DFT results

Rb10CuAuO4Te2 (I4/mmm) by PBEsol+D3(BJ) (remark: doubtful) -> me* 0.58 m0